AlClI2/θ-CuAl2(001) (Al-terminated)
functional: optB88-vdW//rev-vdW-DF2
remark: the same calculation in rev-vdW-DF2 missed its lab check on binding energies
Gibbs adsorption energy within the harmonic approximation at 200 °C and 10 Pa: -0.87 eV
Gibbs adsorption energy within the harmonic approximation at 300 °C and 10 Pa: -0.61 eV
Gibbs adsorption energy within the harmonic approximation at 400 °C and 10 Pa: -0.35 eV

dehydrated a-SiO2 (strained, exposed Si sites, 1.4 free OH nm⁻²), surface Si atom (bonded to 3 O, and to O of the adsorbate; 1.5 Å below the adsorbate-free surface's top heavy atom) beside reacted MeSO3H (split into CH3O3S (on Si) and H (on O)), coverage 0.69 × 10¹⁴ cm⁻²
functional: r2SCAN on r2SCAN+rVV10 geometries
remark: one small patch, and a learned potential made the glass; the surface is metastable, as it has a lower form; other products may be lower
Si Bader charge (ground state): 3.23 e
Bader charge on core-ionised Si, counting the hole's positive charge: 3.49 e

monoclinic ZrO2 (space group P21/c, no. 14), interstitial hydrogen next to a substitutional magnesium impurity at the zirconium site, net charge -1 e
functional: DFT (r2SCAN)
atoms-in-molecules (AIM) charge of one zirconium atom 3.7 Å from the defect's center: 2.65 e
atoms-in-molecules (AIM) charge of one zirconium atom 3.9 Å from the defect's center: 2.65 e

homogeneous gas-phase protolytic reaction between ScBr3 and HCOOH producing Sc(HCOO)Br2 and HBr
functional: CCSD(T)//ωB97X-D3(BJ)
remark: the same calculation in ωB97M-V missed its lab check on activation energies; the saddle lies below the separated products; its basis overbinds saddles with such heavy atoms, so the barrier is probably too low
enthalpy of activation at 298 K (singlet pathway, from separated reactants): -70.5 kJ/mol

Ge (space group Fd-3m, no. 227), under [100] uniaxial compressive stress
functional: DFT (PBEsol)
remark: not checked against measurements
ideal strength in compression (first peak of true stress vs. strain): 7.49 GPa
engineering compression strain ε_peak corresponding to the peak stress: 16 %

elementary step cyclo[CH(SiCl3)CHCHCHCH]_ads → cyclo[CH(SiCl2)CHCHCHCH]_ads + Cl_ads at the Si-terminated NiSi2(111) surface
functional: RPBE//rev-vdW-DF2
remark: not checked against measurements
ΔE of reaction with adsorbates at infinite separation: -0.46 eV

Na + Fe system (two neutral atoms in free space), most stable electronic state found within the spin-unrestricted approach
functional: scalar-relativistic r2SCAN
remark: spin-contaminated, so the true ground state's may differ
number of excess majority-spin electrons at a distance of 2.2 Å: 3
number of excess majority-spin electrons at a distance of 2.4 Å: 3

dipolar dissociation (DD) channel e⁻ + HOI → H⁻ + [IO]⁺ + e⁻ (gas phase)
functional: CCSD(T)//ωB97X-D3(BJ)
remark: not checked against measurements
thermochemical reaction threshold ΔE(0 K): 13.09 eV

gas-phase dissociation AlH2(OMe)⁻ → AlH2⁻ + OCH3
functional: ωB97M-V//ωB97X-D3(BJ)
remark: not checked against measurements
dissociation energy (T = 0 K): 3.85 eV

the gas-phase ion-pair formation e⁻ + Rh(OAc) → Rh⁺ + OAc⁻ + e⁻
functional: r2SCAN-D4//ωB97X-D3(BJ)
remark: not checked against measurements; an atom's spin-orbit lowering may be too small
thermochemical reaction threshold ΔE(0 K): 8.18 eV

reaction Ru(cymene)(tmm)* → Ru(cyclo[C(CH(CH3)2)CHCHC(CH2)CHCH])(tmm)* + H* on Ru(0001) precovered with 5.0 H per nm², 1.59 nm² cell, cymene: p-cymene, tmm: trimethylenemethane
functional: rev-vdW-DF2
remark: this method missed its lab check on clean surfaces' barriers; the search may have missed a lower arrangement of the layer
activation energy from the adsorbed reactant: 0.26 eV
difference in gas-referenced transition-state energy between the covered and clean surfaces (covered − clean): 0.09 eV

amorphous form of InGaZnO4, O atom (bonded to 1 In, 1 Ga and 1 Zn; 3.53 Å from the defect) at an O vacancy holding one H (charge -1; as H on metal; the missing O was bonded to 1 In and 3 Zn; nearest metals In at 1.4 Å, Zn at 2.2 Å, Zn at 2.4 Å, Zn at 3.0 Å and In at 3.2 Å)
functional: LAK on r2SCAN geometries
remark: such values missed their lab check; a learned potential made the glass; metals trap two of the electrons, and in HSE06 such forms are almost never as stable as charge +1; includes a lasting rearrangement of the glass
¹⁷O quadrupole coupling constant (C_Q): 3.71 MHz